At the optB86b-vdW level, the (100) surface of SrPdAl3 (I4mm) (6.5 Å film) (remark: doubtful: it includes the strain energy of another functional's geometry) shows a surface energy of 1.17 J/m^2.